Calculations on B2 RhBe with DFT-r2SCAN yield an absorption cross section per particle volume (C_abs/V) for a small sphere immersed in water, 400 to 700 nm of 27 μm²/μm³ and an absorption cross section per particle volume (C_abs/V) for a small sphere immersed in water, 700 to 1350 nm of 1.8 μm²/μm³.
With DFT-r2SCAN, we obtain for SrMg2InSn (I4mm) an absorption cross section per particle volume (C_abs/V) for a small sphere immersed in water, 400 to 700 nm of 15 μm²/μm³ and an absorption cross section per particle volume (C_abs/V) for a small sphere immersed in water, 700 to 1350 nm of 6.5 μm²/μm³.
Calculations on hexagonal Zr6NiP2 (P-62m) with DFT-r2SCAN yield an absorption cross section per particle volume (C_abs/V) for a small sphere immersed in water, 400 to 700 nm of 15 μm²/μm³ and an absorption cross section per particle volume (C_abs/V) for a small sphere immersed in water, 700 to 1350 nm of 4.3 μm²/μm³.
With DFT-r2SCAN, we obtain for Ta10W (C2/m) an absorption cross section per particle volume (C_abs/V) for a small sphere immersed in water, 400 to 700 nm of 17 μm²/μm³ and an absorption cross section per particle volume (C_abs/V) for a small sphere immersed in water, 700 to 1350 nm of 4.6 μm²/μm³.
Calculations on Y4NiS3 (P2/c) with DFT-r2SCAN yield an absorption cross section per particle volume (C_abs/V) for a small sphere immersed in water, 400 to 700 nm of 22 μm²/μm³ and an absorption cross section per particle volume (C_abs/V) for a small sphere immersed in water, 700 to 1350 nm of 12 μm²/μm³.
With DFT-r2SCAN, we obtain for monoclinic Y2CuAl2 (C2/m) an absorption cross section per particle volume (C_abs/V) for a small sphere immersed in water, 400 to 700 nm of 24 μm²/μm³ and an absorption cross section per particle volume (C_abs/V) for a small sphere immersed in water, 700 to 1350 nm of 6.0 μm²/μm³.
Calculations on rhombohedral V4GeC2 (R-3m) with DFT-r2SCAN yield an absorption cross section per particle volume (C_abs/V) for a small sphere immersed in water, 400 to 700 nm of 12 μm²/μm³ and an absorption cross section per particle volume (C_abs/V) for a small sphere immersed in water, 700 to 1350 nm of 3.7 μm²/μm³.
With DFT-r2SCAN, we obtain for tetragonal LaScAg (P4/nmm) an absorption cross section per particle volume (C_abs/V) for a small sphere immersed in water, 400 to 700 nm of 22 μm²/μm³ and an absorption cross section per particle volume (C_abs/V) for a small sphere immersed in water, 700 to 1350 nm of 5.7 μm²/μm³.
Calculations on tetragonal Sr2Pd4AgBi3 (P-4m2) with r2SCAN+rVV10 yield an absorption cross section per particle volume (C_abs/V) for a small sphere immersed in water, 400 to 700 nm of 25 μm²/μm³ and an absorption cross section per particle volume (C_abs/V) for a small sphere immersed in water, 700 to 1350 nm of 8.8 μm²/μm³.
Calculations on orthorhombic MoRh4Ir (Cmmm) with DFT-r2SCAN yield an absorption cross section per particle volume (C_abs/V) for a small sphere immersed in water, 400 to 700 nm of 6.4 μm²/μm³ and an absorption cross section per particle volume (C_abs/V) for a small sphere immersed in water, 700 to 1350 nm of 1.8 μm²/μm³.
With r2SCAN+U, we obtain for SrCu3Pd4O12 (Im-3) an absorption cross section per particle volume (C_abs/V) for a small sphere immersed in water, 400 to 700 nm of 13 μm²/μm³ and an absorption cross section per particle volume (C_abs/V) for a small sphere immersed in water, 700 to 1350 nm of 4.0 μm²/μm³.
Calculations on hexagonal Ti4InAsN2 (P-6m2) with DFT-r2SCAN yield an absorption cross section per particle volume (C_abs/V) for a small sphere immersed in water, 400 to 700 nm of 14 μm²/μm³ and an absorption cross section per particle volume (C_abs/V) for a small sphere immersed in water, 700 to 1350 nm of 5.1 μm²/μm³.
With DFT-r2SCAN, we obtain for orthorhombic Y6Pt2Al (Immm) an absorption cross section per particle volume (C_abs/V) for a small sphere immersed in water, 400 to 700 nm of 21 μm²/μm³ and an absorption cross section per particle volume (C_abs/V) for a small sphere immersed in water, 700 to 1350 nm of 5.4 μm²/μm³.
With DFT-r2SCAN, we obtain for orthorhombic Ti4Co3Cu (Pmmm) an absorption cross section per particle volume (C_abs/V) for a small sphere immersed in water, 400 to 700 nm of 9.3 μm²/μm³ and an absorption cross section per particle volume (C_abs/V) for a small sphere immersed in water, 700 to 1350 nm of 6.9 μm²/μm³.
With DFT-r2SCAN, we obtain for hexagonal Sr2Ag3In6 (P-62m) an absorption cross section per particle volume (C_abs/V) for a small sphere immersed in water, 400 to 700 nm of 15 μm²/μm³ and an absorption cross section per particle volume (C_abs/V) for a small sphere immersed in water, 700 to 1350 nm of 4.3 μm²/μm³.
With DFT-r2SCAN, we obtain for cubic ZrGa3 (Pm-3m) an absorption cross section per particle volume (C_abs/V) for a small sphere immersed in water, 400 to 700 nm of 14 μm²/μm³ and an absorption cross section per particle volume (C_abs/V) for a small sphere immersed in water, 700 to 1350 nm of 3.5 μm²/μm³.
Calculations on cubic La4AuAl12 (Im-3m) with DFT-r2SCAN yield an absorption cross section per particle volume (C_abs/V) for a small sphere immersed in water, 400 to 700 nm of 12 μm²/μm³ and an absorption cross section per particle volume (C_abs/V) for a small sphere immersed in water, 700 to 1350 nm of 3.9 μm²/μm³.
With DFT-r2SCAN, we obtain for Sr2Ag3ZnSn4 (P-4m2) an absorption cross section per particle volume (C_abs/V) for a small sphere immersed in water, 400 to 700 nm of 18 μm²/μm³ and an absorption cross section per particle volume (C_abs/V) for a small sphere immersed in water, 700 to 1350 nm of 8.3 μm²/μm³.
Calculations on orthorhombic VCrIrPt (Pmmm) with DFT-r2SCAN yield an absorption cross section per particle volume (C_abs/V) for a small sphere immersed in water, 400 to 700 nm of 7.3 μm²/μm³ and an absorption cross section per particle volume (C_abs/V) for a small sphere immersed in water, 700 to 1350 nm of 3.7 μm²/μm³.
Calculations on Sr4CaAu5 (P4/mmm) with DFT-r2SCAN yield an absorption cross section per particle volume (C_abs/V) for a small sphere immersed in water, 400 to 700 nm of 36 μm²/μm³ and an absorption cross section per particle volume (C_abs/V) for a small sphere immersed in water, 700 to 1350 nm of 8.9 μm²/μm³.
With DFT-r2SCAN, we obtain for orthorhombic CuNiAsS2 (Cmc21) an absorption cross section per particle volume (C_abs/V) for a small sphere immersed in water, 400 to 700 nm of 17 μm²/μm³ and an absorption cross section per particle volume (C_abs/V) for a small sphere immersed in water, 700 to 1350 nm of 5.6 μm²/μm³.
Calculations on trigonal NiCuAs2 (P-3m1) with DFT-r2SCAN yield an absorption cross section per particle volume (C_abs/V) for a small sphere immersed in water, 400 to 700 nm of 16 μm²/μm³ and an absorption cross section per particle volume (C_abs/V) for a small sphere immersed in water, 700 to 1350 nm of 3.0 μm²/μm³.
Calculations on orthorhombic Ca3IrIn (Fmmm) with DFT-r2SCAN yield an absorption cross section per particle volume (C_abs/V) for a small sphere immersed in water, 400 to 700 nm of 29 μm²/μm³ and an absorption cross section per particle volume (C_abs/V) for a small sphere immersed in water, 700 to 1350 nm of 6.4 μm²/μm³.
Calculations on rhombohedral V3Fe4Ga (R-3m) with DFT-r2SCAN yield an absorption cross section per particle volume (C_abs/V) for a small sphere immersed in water, 400 to 700 nm of 11 μm²/μm³ and an absorption cross section per particle volume (C_abs/V) for a small sphere immersed in water, 700 to 1350 nm of 4.6 μm²/μm³.